{"compound": "TiRe", "space_group": "Pm3̄m, No. 221", "system": "dilute-limit Y incorporation", "method": "r2SCAN", "remark": "it replaces Re; with a chemical potential of -0.52 eV for the replaced atom", "ΔH_sol (elemental solute reference) [eV]": 2.17}
{"compound": "zirconium orthosilicate", "space_group": "I4₁/amd, No. 141", "system": "nearest-neighbor La(Zr)–P(Si) pair", "method": "HSE06", "metastable (0/−) defect level above the top of the valence band [eV]": 6.15, "metastable (0/−) defect level below the bottom of the conduction band [eV]": 0.30, "metastable (−/2−) defect level above the top of the valence band [eV]": 5.45, "metastable (−/2−) defect level below the bottom of the conduction band [eV]": 1.01}
{"compound": "Ba₃Sn₂P₄", "space_group": "P2₁/c, No. 14", "system": "V(Sn), at (0.35, 0.62, 0.41) on a 4e lattice site", "method": "r2SCAN+rVV10 with HSE06 band edges", "remark": "further charges may be stable", "(2+/0) defect level above the top of the valence band [eV]": 1.00, "(2+/0) defect level below the bottom of the conduction band [eV]": 0.35, "(0/2−) defect level above the top of the valence band [eV]": 1.02, "(0/2−) defect level below the bottom of the conduction band [eV]": 0.32, "(2−/3−) defect level above the top of the valence band [eV]": 1.04, "(2−/3−) defect level below the bottom of the conduction band [eV]": 0.31}
{"compound": "YCuW₂O₈", "space_group": "P1̄, No. 2", "system": "Zr(Y), under the most favorable growth conditions for the defect", "method": "r2SCAN with HSE06 band edges", "remark": "further charges may be stable", "charge-state +2 formation energy (E_F at the VB maximum) [eV]": 0.45, "charge-state +1 formation energy (E_F at the VB maximum) [eV]": 0.14, "charge-state 0 formation energy (E_F at the VB maximum) [eV]": 1.83, "charge-state -2 formation energy (E_F at the VB maximum) [eV]": 7.32}
{"compound": "Ag₂Te₄O₁₁(010) surface", "space_group": "P1̄, No. 2", "system": "top layer 2 O, then O", "method": "r2SCAN", "occupied surface-state level above the bulk VBM [eV]": 0.18, "energy of the lowest unoccupied surface state below the CBM [eV]": 0.48, "mean tensile surface stress (τ_11 + τ_22)/2 [N/m]": 0.6}
{"compound": "CaY2Se2S2", "space_group": "P2/m", "system": "(001) surface, ending in half a plane of Ca over Se, from the bulk band edges", "method": "r2SCAN+rVV10", "ionization potential [eV]": 3.7}
{"compound": "SrTaF₇", "space_group": "P2₁/m, No. 11", "system": "V(F), at (0.65, 0.25, 0.05) on a 2e lattice site", "method": "r2SCAN with HSE06 band edges", "remark": "further charges may be stable", "(+/0) defect level above the top of the valence band [eV]": 6.43, "(+/0) defect level below the bottom of the conduction band [eV]": 1.42}
{"compound": "ordered In₀.₂₅Ga₀.₇₅N", "space_group": "P3m1, No. 156", "system": "N(In), μ_i fixed by the host's decomposition phases", "method": "r2SCAN with HSE06 band edges", "defect formation enthalpy with the Fermi energy at midgap [eV]": 3.99}
{"compound": "YCo₄B₄(001) surface", "space_group": "P4₂/nmc, No. 137", "system": "top layer 2 Co, then 2 B", "method": "r2SCAN", "vacuum work function [eV]": 4.8}
{"compound": "Bi₂S₆O₂₁", "space_group": "P1̄, No. 2", "system": "Hᵢ", "method": "HSE06", "(+/−) defect level above the top of the valence band [eV]": 3.35, "(+/−) defect level below the bottom of the conduction band [eV]": 2.65}
{"compound": "RbAlSiO4", "space_group": "Pna21", "system": "Al on Si's site", "method": "HSE06", "remark": "further charges may be stable", "(0/−) defect level above the top of the valence band [eV]": 1.36, "(0/−) defect level below the bottom of the conduction band [eV]": 4.89}
{"compound": "Cs₂CuF₆(100) surface", "space_group": "I4/mmm, No. 139", "system": "top layer 2 F, then Cs₂CuF₂, from the bulk band edges", "method": "r2SCAN", "ionization potential [eV]": 7.9}
{"compound": "Ni₃Ge(101) surface", "space_group": "I4/mmm, No. 139", "system": "top layer half a layer of Ge, then Ni", "method": "r2SCAN", "mean tensile surface stress (τ_11 + τ_22)/2 [N/m]": 2.1}
{"compound": "anti-bixbyite trimagnesium dinitride(201) surface", "system": "top layer half a layer of Mg, then Mg (out of Mg₂N), N, MgN (out of Mg₂N), half a layer of Mg and Mg", "method": "r2SCAN", "outward relaxation of surface Mg atoms relative to the slab center [Å]": -0.26}
{"compound": "Ni2Sc2O7", "space_group": "Fd-3m", "method": "r2SCAN with HSE06 band edges", "remark": "only lower bounds", "p-type doping limit above the VBM [eV]": 0.49, "depth of the n-type pinning level below E_C [eV]": -0.82}
{"compound": "monoclinic hafnium dioxide", "system": "nearest-neighbor N(O)–S(O) pair", "method": "HSE06", "remark": "the host may rearrange around N_O–S_O(+3); a level of N_O–S_O may be missing", "(3+/+) defect level above the top of the valence band [eV]": 1.78, "(3+/+) defect level below the bottom of the conduction band [eV]": 3.90}